First-principles data

Q: What does revPBE+D3(BJ) give for NaLiH₄N₂ [Fdd2] (remark: doubtful: the cell and its end members may not have kept one structure)?
A: The energy of mixing from NaH2N and LiH2N in the Fddd structure is 11.71 meV/atom.